{"compound": "amorphous In2O3", "system": "O atom (bonded to 4 In; 2.84 Å from the defect) at interstitial H (charge -1; as H on metal; nearest metals In at 1.8 Å, In at 2.0 Å, In at 2.2 Å, In at 3.0 Å and In at 3.4 Å)", "method": "HSE06 on r²SCAN geometries", "remark": "such values missed their lab check; a learned potential made the glass; usually not the lowest form at this charge; includes a lasting rearrangement of the glass", "quadrupole coupling C_Q of ¹⁷O [MHz]": 3.22}
{"compound": "W((CH3)3CN)2 adsorbed on Si-terminated tetragonal WSi2(112)", "method": "rev-vdW-DF2", "net Bader charge on the adsorbate [e]": -1.20, "work function change on adsorption (one adsorbate per 1.66 nm²) [eV]": -0.84, "highest harmonic wavenumber of the adsorbate [cm-1]": 3033}
{"compound": "amorphous indium gallium oxide with an atomic In:Ga ratio of 1:5", "system": "O atom (bonded to 1 In and 2 Ga; 3.94 Å from the defect) at an O vacancy (charge +2; the missing O was bonded to 1 In and 3 Ga; nearest metals In at 2.0 Å, Ga at 2.2 Å, Ga at 2.4 Å, Ga at 2.8 Å and Ga at 3.3 Å)", "method": "LAK on r²SCAN geometries", "remark": "such values missed their lab check; a learned potential made the glass; includes a lasting rearrangement of the glass", "quadrupole coupling C_Q of ¹⁷O [MHz]": 4.73}
{"compound": "H-elimination step cyclo[CH₂CH₂CH₂CHCH]* → cyclo[CH₂CH₂CHCHCH]* + H* on an Rh(211) slab", "method": "RPBE//rev-vdW-DF2", "remark": "not checked against measurements", "reaction energy (each species adsorbed separately) [eV]": -0.24}
{"compound": "gaseous CFCl2I", "system": "name: dichlorofluoroiodomethane", "method": "ωB97M-V without VV10//ωB97X-D3(BJ)", "dipole moment [D]": 0.74}
{"compound": "monolayer WSe₂ with an adsorbed Ti_6 cluster", "system": "lowest form found, unreacted with the surface", "method": "HSE06+D3(BJ)//r²SCAN+rVV10", "remark": "the same calculation in r2SCAN+rVV10 missed its lab check; rests on an intact structure that is metastable against reacting with the surface", "binding energy per atom against isolated adatoms (positive if bound) [eV]": 1.24, "binding energy per atom against free atoms (positive if bound) [eV]": 2.79, "energy to split into adsorbed clusters of 4 and 2 atoms [eV]": 2.47}
{"compound": "monoclinic HfO2(010) between W(110) electrodes", "system": "Hf atom (bonded to 5 O at 2.02 to 2.50 Å and 1 W at 2.92 Å; 2.5 Å into the monoclinic HfO2(010) from the electrode's outer plane) in a stack", "method": "PBEsol ΔSCF on r²SCAN geometries", "remark": "atoms' shifts narrowly missed their lab check; one small model of the interface; a final state screened by an electron from the metal, up to 1 eV under the poorly screened one; the oxide's binding energies are probably too high", "difference of the Hf 4f binding energy from that of gaseous HfF4 (the solid's counted from the Fermi level, and the gas's from the vacuum level) [eV]": -9.58}
{"compound": "bare Ru(0001)", "system": "(cyclopentadienyl)tris(dimethylamido)hafnium adsorbed on a full inhibitor layer of bis(dimethylamino)dimethylsilane (bound by SiMe2(NMe2)2 → SiC6H17N2* + ½ H2; 1.9 per nm²), less one molecule per cell,, 1.57 nm² cell, gas at 10 Pa", "method": "transition-state theory on optB88-vdW//r²SCAN+rVV10", "remark": "not checked against measurements; with estimated vibrations", "log10 of the equilibrium fractional coverage by the intact molecule, ignoring reactions (250 °C)": -3.8}
{"compound": "SiHCl₃ on the siloxane-terminated α-quartz SiO₂(0001) surface", "system": "coverage 0.70 per nm², intact", "method": "r²SCAN+rVV10", "net Bader charge on the adsorbate [e]": 0.01, "vacuum level shift on adsorption [eV]": -0.19}
{"compound": "reaction Al(N(CH3)2)(EtCp)* → Al(N(CH3)2)* + (EtCp)* on Al/Ir-terminated IrAl(110)", "method": "rev-vdW-DF2", "Al-C distance in the transition state (breaking bond) [Å]": 2.74, "magnitude of the transition state's imaginary frequency (rigid slab) [cm-1]": 147, "net Bader charge on the adsorbate in the transition state [e]": 0.68, "zero-point correction to the forward barrier [eV]": -0.03}
{"compound": "β-N₄Si₃", "space_group": "P6₃/m, No. 176", "system": "arsenic substituting for nitrogen, charge -1, spin 1/2, on the N site with 3 Si at a mean 1.74 Å, about C1 symmetry, nucleus: Si with 4 N at 1.71 to 1.74 Å, 3.2 Å from the atom with the most spin", "method": "HSE", "remark": "this charge is never the stable one; the isotropic part lacks core polarization", "principal ²⁹Si hyperfine value (smallest in size) [MHz]": -110, "principal ²⁹Si hyperfine value (middle in size) [MHz]": -111, "principal ²⁹Si hyperfine value (largest in size) [MHz]": -131}
{"compound": "amorphous InGaZnO₄ with a low mass density of 5.53 g cm⁻³", "system": "O atom (bonded to 1 Ga and 2 Zn; 3.90 Å from the defect) at an O vacancy holding two H (charge +2; as one H on metal and a hydroxyl; the missing O was bonded to 4 In; nearest metals In at 2.3 Å, In at 2.3 Å, In at 2.3 Å, In at 2.6 Å and Ga at 3.6 Å)", "method": "LAK on r²SCAN geometries", "remark": "such values missed their lab check; a learned potential made the glass", "quadrupole coupling C_Q of ¹⁷O [MHz]": 4.97}
{"compound": "Dy₂O₃", "space_group": "Ia3̄, No. 206", "system": "phosphorus interstitial defect, with the pure elements as reservoirs", "method": "r²SCAN with HSE06 band edges", "remark": "a lower state may be missing; an unsure finite-size correction; the guest's 4f shell is frozen; not checked against measurements", "formation energy with Fermi level in mid gap [eV]": 2.30, "most stable charge with Fermi level in mid gap [e]": 3}
{"compound": "O at the Σ3 (111)[1-10] symmetric tilt grain boundary in bcc W", "system": "one solute atom per 0.70 nm²", "method": "r²SCAN", "remark": "this method missed its lab check", "segregation energy from an interstitial site in bulk W (negative if bound) (most stable site) [eV]": -3.36}
{"compound": "amorphous TiO₂ film surface with an areal OH density of 4.1/nm²", "system": "reaction MoCl5 → MoCl4* + Cl* at a full inhibitor layer of bis(dimethylamino)dimethylsilane (bound by SiMe2(NMe2)2 + H* → SiC4H12N* + C2H7N; 2.0 per nm²), less one molecule per cell,, 1.46 nm² cell, gas at 10 Pa", "method": "transition-state theory on optB88-vdW//r²SCAN+rVV10", "remark": "not checked against measurements; a product has no bond to the surface, and might desorb; from a constrained structure, not a true saddle; one patch of a glass that a learned potential made; the product can fall back, so it assumes a further step that takes 1 s; with estimated vibrations", "log10 of the net rate per site in s⁻¹, ignoring competing reactions (250 °C)": 1.2, "log10 of the net rate per site in s⁻¹, ignoring competing reactions (400 °C)": -1.2, "log10 of the net rate per site in s⁻¹, ignoring competing reactions (550 °C)": -3.5}
{"compound": "BIr₃Sc", "space_group": "Pm3̄m, No. 221", "method": "r²SCAN + Boltzmann transport with electron-phonon scattering", "remark": "this method missed its lab check", "phonon-limited resistivity at 295 K [μΩ cm]": 28.0, "electron mean free path at 295 K, as ρλ over the phonon-limited resistivity [nm]": 5.02}
{"compound": "amorphous HfO₂ film surface with an areal OH density of 6.7/nm²", "system": "reaction O-H* + AlMe2(OiPr) → O-AlMe(OiPr)* + CH4 (AlMe2(OiPr) = isopropoxodimethylaluminium), 1.19 nm² cell", "method": "r²SCAN+rVV10", "remark": "this method missed its lab check on barriers; one patch of a glass that a learned potential made", "transition-state energy (relative to the separated reactants) [eV]": -1.82}
{"compound": "SiH₃N(CH₃)₂(ads) → SiH₂N(CH₃)₂(ads) + H(ads) on Si-terminated IrSi(011) (axes b < a < c)", "method": "harmonic transition-state theory on optB88-vdW//rev-vdW-DF2", "remark": "the same calculation in rev-vdW-DF2 missed its lab check on barriers; it probably has a faster way to split; the saddle is mainly another motion than the bond's breaking", "log10 of the backward rate constant in s⁻¹ (300 °C, per site at unit coverages)": 0.7, "log10 of the reaction probability per collision from the gas (300 °C)": 0.0}
{"compound": "regular O atom near the interface of amorphous Al₂O₃ on bixbyite In₂O₃(001)", "system": "5.2 Å into the amorphous Al2O3 from interface 1, total charge +1, reaction: among the atoms of O-H, a step that breaks Al-O, Al-O and O-H and forms In-O, Al-O, Al-O, Al-O and O-H", "method": "r²SCAN", "remark": "one path at one site in one model; not checked against measurements", "reaction energy (final less initial state) [eV]": -0.50}
{"compound": "reaction SiH4* + Cl* → SiH3* + HCl* on Co/Si-terminated CoSi(100) precovered with 8.5 Cl per nm²", "system": "1.17 nm² cell", "method": "harmonic transition-state theory on r²SCAN+rVV10//rev-vdW-DF2", "remark": "the same calculation in rev-vdW-DF2 missed its lab check on clean surfaces' barriers; the surface itself rearranges; the barrier may be too high, as the path starts above the reactants' lowest state; the layer rearranges into a higher form than its reference, and a lower one may exist; the slab's lower magnetic state isn't used", "log10 of the backward rate constant in s⁻¹ (300 °C, per site at unit coverages)": -8.0}
{"compound": "reaction cyclo[C(CH2CH3)(Si)CHCHCHCH]* → (EtCp)* + Si* on Si-terminated NiSi2(111)", "method": "rev-vdW-DF2", "remark": "not checked against measurements", "reaction energy (each species adsorbed separately) [eV]": -0.29}
{"compound": "sinoite (N₂OSi₂)", "system": "vacancy on the oxygen sublattice, charge +1, spin 1/2, about Cs symmetry, nucleus: N with 3 Si at 1.69 to 1.75 Å, 1.69 Å from the atom with the most spin, mean of 2 alike, the lower in isotropic coupling's size of 2 such", "method": "DD-PBE0 on HSE06 geometries", "remark": "this charge is never the stable one", "isotropic ¹⁴N hyperfine coupling a [MHz]": 13.1, "axial ¹⁴N hyperfine coupling b (A∥ = a + 2b) [MHz]": 2.82, "quadrupole coupling eQVzz/h of ¹⁴N [MHz]": -2.04, "net spin on the atom (in its Voronoi cell) [electrons]": 0.053}
{"compound": "AlB2-type B₂Sc", "space_group": "P6/mmm, No. 191", "method": "r²SCAN", "remark": "not checked against measurements", "product ρλ of resistivity and mean free path (constant mean free path, along a) [×10⁻¹⁶ Ω m²]": 9.99, "product ρλ of resistivity and mean free path (constant mean free path, along c) [×10⁻¹⁶ Ω m²]": 12.1, "product ρλ of resistivity and mean free path (constant mean free path, averaged over directions) [×10⁻¹⁶ Ω m²]": 10.6}
{"compound": "BCC Mo(110)/BCC Mo(110) contact with a cubic (B1) TiC(001) interlayer 4 atomic layers thick", "system": "listed from the bottom up, matched at 7:5:7 surface cells, strained by up to 2%, each crystal's close-packed rows turned from the last one's by 9° then 9°", "method": "r²SCAN", "remark": "an idealized interface", "interlayer spacing (between the lower Mo and the TiC) [Å]": 2.14, "shortest Mo-C distance (between the lower Mo and the TiC) [Å]": 2.09, "shortest Mo-Ti distance (between the lower Mo and the TiC) [Å]": 2.59}